Calculations on a beryllium–vacancy defect pair (Be_B–V_N) in zinc-blende BN (charge +2, atom: N with 3 B at 1.52 to 1.57 Å and 1 Be at 1.58 Å, 1.6 Å from the defect) with HSE06 ΔSCF on r2SCAN geometries (remark: such values missed their lab check) yield a ΔE_B(N 1s) relative to the perfect crystal of 0.33 eV.

Calculations on the reaction SiH3N(CH3)2* → SiH2N(CH3)2* + H* on Ni/Si-terminated NiSi(111) precovered with 1.9 (EtCp) per nm² (1.54 nm² cell) with harmonic transition-state theory on RPBE//rev-vdW-DF2 (remark: the saddle has no imaginary mode on a rigid slab; any barrier to entering the layer is left out; the saddle is mainly another motion than the bond's breaking; may be too fast, as any rise to the separated fragments isn't counted) yield a log10 γ (reaction probability per gas-phase collision with the surface, no blocking by the layer, 300 °C) of -13.3.

Calculations on the aqueous cleavage of the Ge-Ge bond of Ge(OGeH3)3-GeH3 (a cluster model of germanium under its native oxide) by HF (3 extra explicit H2O, [etchant] = 1 M, associative pathway) with PBE0-D3(BJ)/SMD//B3LYP-D4 (remark: this method missed its lab check; ωB97M-V's barriers for Ge and SiGe are far above those from measured etch rates) yield a Gibbs free energy barrier at 25 °C (largest rise from the reactants or any preceding minimum) of 157.5 kJ mol⁻¹ and a log10 k (Eyring, per bond, k in s⁻¹, 25 °C, 1 M etchant) of -14.8.

Calculations on a sulfur–vacancy defect pair (S_O–V_O) in monoclinic HfO₂ (P2₁/c) (3-fold Hf-coordinated O site (mean distance 2.08 Å) and 3-fold Hf-coordinated O site (mean distance 2.08 Å), total magnetic moment 0 μB for q = 0 and 1 μB for q = -1, metastable configuration for q = 0) with HISS (remark: one charge is never the lowest (negative U)) yield an offset ΔQ of the potential energy curve minima for charge states 0 and -1 of 2.95 amu^½ Å and a maximum ionic displacement between the 0 and -1 charge states of 0.17 Å.

Calculations on a bromine dopant on a germanium site in zinc-blende Ge₀.₅Si₀.₅ (ordered approximant, net defect charge +1 e) with PBEsol (partly with r2SCAN force constants) + T-matrix (remark: not checked against measurements; rough, as its electronic state depends on the k-points; the real, disordered material conducts heat much less well) yield a lowest resonance frequency of phonon scattering from scattering phase shifts, sharp and broad resonances alike of 1.7 THz.

With harmonic transition-state theory on rev-vdW-DF2, we obtain for SiF₂* → SiF* + F* on Pt(111) (remark: this method missed its lab check on barriers) a decadic logarithm of the forward rate coefficient in s⁻¹ at 200 °C of -4.7, a decadic logarithm of the forward rate coefficient in s⁻¹ at 300 °C of -1.6, a decadic logarithm of the forward rate coefficient in s⁻¹ at 400 °C of 0.5, a log10 of the reverse reaction rate per site in s⁻¹ at unit coverages and 300 °C of 12.5 and a log10 of the reactive uptake coefficient per gas-surface collision at T = 300 °C of 0.0.

With LAK on r2SCAN geometries, we obtain for an O atom (bonded to 1 In and 2 Ga; 2.75 Å from the defect) at an O vacancy holding one H (charge +1; as H on metal; the missing O was bonded to 3 Ga; nearest metals Ga at 1.8 Å, Ga at 2.0 Å, Ga at 2.5 Å, Ga at 3.4 Å and In at 3.6 Å) in amorphous indium gallium zinc oxide with an atomic ratio of In:Ga:Zn = 1:4:1 (remark: such values missed their lab check; a learned potential made the glass) a ¹⁷O quadrupole coupling C_Q (eQV_zz/h) of 5.15 MHz.

With harmonic transition-state theory on r2SCAN+rVV10//rev-vdW-DF2, we obtain for Rh(acac)(CO)₂(ads) → Rh(CO)₂(ads) + acac(ads) on Rh(111) at a precoverage of 11.4 Al nm⁻² (1.57 nm² cell, acac: acetylacetonate) (remark: the same calculation in rev-vdW-DF2 missed its lab check on clean surfaces' barriers; the layer has a lower arrangement that the search missed; the barrier may be far too high, as the path may not begin at the reactant's lowest pose; the surface itself rearranges; the layer rearranges into a higher form than its reference, and a lower one may exist; the search may have missed a lower arrangement of the layer; the slab's lower magnetic state isn't used; may be too fast, as any rise to the separated fragments isn't counted) a log10 of the reactive uptake coefficient per gas-surface collision at T = 300 °C of 0.0.

With r2SCAN+rVV10//rev-vdW-DF2, we obtain for Si₂Cl₆/Si-terminated NbSi₂(101̄2) with an I precoverage of 5.2 nm⁻² (cell cross-section 1.53 nm^2) (remark: the same calculation in rev-vdW-DF2 missed its lab check on clean surfaces) a ΔE_ads (negative for stable adsorption) of -0.61 eV and a ΔΔE_ads vs. clean surface (positive = weaker binding) of -0.07 eV.

With RPBE on r2SCAN+rVV10 geometries, we obtain for a short-circuited ZrN(111)/Zn₀.₆₇Mg₀.₃₃O(0001)/ZrN(111) capacitor with a wurtzite film and Zr-terminated electrodes (8 cation monolayers, zigzag-chain minority-cation order, rs-ZrN epitaxially strained to the film, single-domain state) (remark: the same calculation in HSE06 missed its lab check; an interface reacted; carriers spilled into the film in r2SCAN+rVV10, so barriers and fields reflect a pinned band edge, not the interface) a Φ_n (P pointing away from the interface) of -0.20 eV, a conduction-band offset from the electrode Fermi level (P toward the interface) of -0.87 eV, a p-type Schottky barrier with polarisation pointing away from the interface of 2.03 eV and a p-type SBH (polarization into the interface) of 2.69 eV.

With r2SCAN+rVV10, we obtain for the (100) surface of body-centred tetragonal (P42/mnm) ZnO (clean, lowest-energy termination found) (remark: not checked against measurements) a surface free energy of 0.92 J/m².

With DD-PBE0 on HSE06 geometries, we obtain for Al on C's site next to a vacancy of C in C (Fd-3m) (charge -2, spin 1/2, about C2h symmetry, nucleus: C with 3 C at 1.51 to 1.53 Å and 1 Al at 2.00 Å, 2.72 Å from the atom with the most spin, mean of 2 alike) an isotropic HFCC for ¹³C of -4.56 MHz, a ¹³C anisotropic hyperfine parameter b (A∥ = a + 2b) of -0.12 MHz and a Voronoi spin population of the atom of 0.000 electrons.

With r2SCAN, we obtain for an O atom (bonded to 1 In, 1 Ga and 2 Zn; 2.74 Å from the defect) at an O vacancy holding two H (charge 0; as two H on metals; the missing O was bonded to 2 In and 2 Zn; nearest metals Zn at 1.8 Å, In at 2.2 Å, In at 2.4 Å, Zn at 2.6 Å and Ga at 3.3 Å) in amorphous In-Ga-Zn oxide (In:Ga:Zn = 1:1:2) (remark: not checked against measurements; a learned potential made the glass; with the core hole its sign may differ) an initial-state O 1s core-level binding energy shift relative to the O average in the defect-free film of 0.45 eV and a defect-induced initial-state shift in the O 1s binding energy of the same atom of 0.21 eV.

Calculations on O_i near the a-Al₂O₃/a-In₃GaZn₂O₈ interface (7.3 Å from interface 2 inside amorphous In₃GaZn₂O₈, coordinated by 1 In + 1 O + 1 Zn in the +2 charge state and by 2 In + 2 Zn in the -2 state) with HSE06 (remark: one site in one model; not converged with the cell's size; this method missed its lab check) yield a (+2/0) charge transition level above the VBM of amorphous In₃GaZn₂O₈ of 1.07 eV, an E_CBM(a-In₃GaZn₂O₈) − ε(+2/0) of 1.20 eV, a (+2/0) charge transition level above the VBM of amorphous Al₂O₃ of 1.52 eV and an E_CBM(a-Al₂O₃) − ε(+2/0) of 3.91 eV.

With LC-ωPBE-D3(BJ)/SMD//B3LYP-D4, we obtain for the aqueous cleavage of the Si-O bond of Si(CH2CH2CF3)(CH3)2-OSiH3 (a cluster model of a silylated oxide or low-k film) by HF with H3O⁺ (3 further explicit waters, etchant at 1 mol/L, its parts already together, direct path with no adduct) (remark: this method missed its lab check; the change with temperature is unreliable) a per-bond log10 TST rate (rate in s⁻¹) for 1 M preassociated etchant at T = 80 °C of -1.4.

With PBEsol (partly with r2SCAN force constants) + T-matrix, we obtain for nitrogen in an interstitial position in α-Al₂O₃ (defect charge of -3) (remark: not checked against measurements; the defect's scattering is probably a little low; a charged defect's resonance can depend on the cell's size) a lowest resonance frequency of phonon scattering from scattering phase shifts, sharp and broad resonances alike of 5.3 THz.

Calculations on the reaction O-SbCl2* + Se(SiMe3)2 → O-SbCl(Se(SiMe3))* + SiMe3Cl (ligand swap with a co-reactant; following O-H* + SbCl3 → O-SbCl2* + HCl; the grafted Sb is bonded to one O of the surface) on α-cristobalite SiO2(101) with 4.9 single silanols per nm² (1.63 nm² cell) with RPBE//r2SCAN+rVV10 (remark: not checked against measurements; a higher saddle may lie on the way) yield an energy barrier measured from the adsorbed state of 1.34 eV, a transition state energy with respect to the isolated reactants of 1.62 eV, a reverse reaction barrier relative to the adsorbed product state of 1.01 eV and an overall energy barrier including desorption (largest rise from any state to a later one) of 1.62 eV.

With optB88-vdW//rev-vdW-DF2, we obtain for the reaction HCOOH* → HCOO* + H* on Ru(0001) precovered with 5.9 Cl per nm² (1.02 nm² cell) (remark: the same calculation in rev-vdW-DF2 missed its lab check on clean surfaces' barriers; any barrier to entering the layer is left out) a transition-state level on the energy profile, with the gas-phase reactant as zero of -0.52 eV.

With optB86b-vdW on r2SCAN geometries, we obtain for In migration by the vacancy mechanism in TaC (Fm-3m) (on C's site, paired with a vacancy of C) (remark: not checked against measurements) a solute–vacancy binding energy (positive = attractive) of 0.22 eV.

Calculations on an In atom (bonded to 5 O at 2.10 to 2.17 Å) in amorphous In-Ga oxide (In:Ga = 2:1) (defect-free, quenched sample 4) with LAK on r2SCAN geometries (remark: such values missed their lab check, which had only other elements; a learned potential made the glass; the sign means little, as η is near 1) yield a nuclear quadrupole interaction constant C_Q(¹¹⁵In) of 200 MHz.

Calculations on F-doped 2H-MoS₂ (P63/mmc) with 1% of S sites substituted (3.7×10²⁰ cm⁻³) (bulk layered, fixed cell of the undoped crystal (r2SCAN+rVV10), periodic neutral dopants, mirror-only m site, SOC excluded) with LAK on r2SCAN+rVV10 geometries (remark: not checked against measurements; another form is close in energy, and other methods may prefer it) yield a theoretical majority-spin in-gap impurity band centroid above the valence band edge of 0.20 eV, a theoretical onset of the in-gap majority-spin impurity band (VBM set to zero) of 0.19 eV, a theoretical top of the majority-spin in-gap impurity band relative to the VBM of 0.20 eV, a filling fraction of the dopant-induced majority-spin band in the gap of 100 %, a degree of localisation on F of the majority-spin impurity band in the gap of 5 % and a contribution of the atoms neighboring F to the majority-spin in-gap impurity band of 62 %.

Calculations on oxygen vacancy (V_O) in the vicinity of the GeO₂/Ge(001) interface (0.6 Å into the amorphous GeO2 from interface 1, total charge 0, reaction: among the atoms of Ge-Ge + NH3, a step that breaks N-H and forms Ge-H) with r2SCAN+rVV10 (remark: one path at one site in one model; an end point may not be fully relaxed; the path dips below its start; not checked against measurements) yield a total-energy change from initial to final state of 0.05 eV.

Calculations on an unsupported (001) nanosheet comprising 6 cationic layers of m-HfO₂ (P21/c) ((2×1) surface supercell, unpassivated, 1 Al_Hf + 1 F_O per 53 Å², dopants in the top cation layer) with LDA on r2SCAN+rVV10 geometries (remark: the same calculation in r2SCAN+rVV10 missed its lab check; includes a lasting rearrangement of the host) yield an energy change on moving Al from the slab center to the given site (negative if downhill) of -2.028 eV per Al.

With LAK on r2SCAN geometries, we obtain for an In atom (bonded to 6 O at 2.05 to 2.44 Å) in amorphous In-Ga-Zn oxide (In:Ga:Zn = 2:3:1) (defect-free, quenched sample 3) (remark: such values missed their lab check, which had only other elements; a learned potential made the glass) a nuclear quadrupole interaction constant C_Q(¹¹⁵In) of 309 MHz.